r2SCAN+rVV10 run on Ge(100)-(2×1) saturated with coadsorbed OH and H (one of each per dimer, OH in a same-side arrangement along the row), etch step (*Ge)2(*GeH)Ge(OH) + HBr(g) → (*Ge)2(*GeH)GeBr + H2O(g) (HBr replacing OH), Ge centre, initial d(Ge–O) = 1.80 Å, d(Ge–Ge) = 2.44, 2.45, 2.52 Å, breaking the bond initially 1.80 Å long, 1.28 nm² cell finished: change in outward dipole moment per cell after the reaction step and removal of any gaseous product, relative to the surface before the step = -0.20 e Å
r2SCAN+rVV10 run on H-covered Si(001)-2×1, reaction GeH3SiH3(g) + H* → SiH3* + GeH4(g) (exchange with a surface group; the molecule's Si atom gives one of its own H atoms to the leaving group, and takes the surface's) at a surface Si atom, 2.36 nm² cell finished: transition-state shift in the cell's outward dipole with respect to the surface before the reaction step = 0.35 e Å, Hirshfeld atomic charge q of the Ge reaction center at the transition state = 0.31 e, change in outward dipole moment per cell from the pre-reaction to the post-reaction surface (any gaseous product removed) = -0.01 e Å
r2SCAN+rVV10 run on α-cristobalite SiO2(101) with 4.9 single silanols per nm², etch step (*O)3SiF + H2O(g) → (*O)2SiF(OH) + *OH (H2O breaking the Si-O back bond; biaxially strained by -4%), 1.50 nm² cell finished: change in outward dipole moment per cell from the initial surface to the adsorbed products = -0.21 e Å
r2SCAN+rVV10 run on β-Si₃N₄(0001) with a mixed termination of 6.0 NH₂ nm⁻² and 6.0 NH nm⁻², etch step (*N)ZrF3 + HF(g) + H2O(g) → *NH + H2O(g) + ZrF4(g) (HF breaking the last Zr-N back bond, with H2O as the proton's relay; once the site has reacted with 2 HF; Zr in place of the reacting Si atom; the site also has a dative bond to *NH2), simulation cell of 1.50 nm² finished: change in outward dipole moment per cell after the reaction step and removal of any gaseous product, relative to the surface before the step = 0.66 e Å
r2SCAN+rVV10 run on H-terminated Si₀.₅Ge₀.₅(100)-(2×1) with one H per dimer atom, etch step (*Ge)2(*SiH)Ge• + CCl4(g) → (*Ge)2(*SiH)GeCl + CCl3(g) (the dangling bond taking Cl from CCl4), simulation cell of 1.22 nm² (remark: one random arrangement of the alloy) finished: difference in outward supercell dipole between the transition state and the starting surface (TS minus surface) = -0.12 e Å, Hirshfeld atomic charge q(Ge) of the reacting atom at the TS = 0.03 e, Hirshfeld atomic charge q(C) of the reacting atom at the TS = 0.09 e, Hirshfeld atomic charge q(Cl) of the reacting atom at the TS = -0.07 e, change in outward dipole moment per cell after the reaction step and removal of any gaseous product, relative to the surface before the step = -0.21 e Å
r2SCAN+rVV10 run on NH₂/H-terminated GaN(10-10) (one NH₂ per surface Ga, one H per surface N), etch step *Ga + *NH + HCl(g) + H2O(g) → *Ga-Cl + *NH-H + H2O(g) (HCl splitting its H-Cl bond over Ga and NH, with H2O as the proton's relay), simulation cell of 0.99 nm² finished: change in outward dipole moment per cell after the reaction step and removal of any gaseous product, relative to the surface before the step = -0.31 e Å
r2SCAN+rVV10 run on bare wurtzite ZnO(10-10), reaction BCl3 → BCl2* + Cl* (dissociative adsorption), in-plane supercell area of 1.34 nm² finished: change in the cell's outward dipole with the products adsorbed, from the surface before the step = -0.09 e Å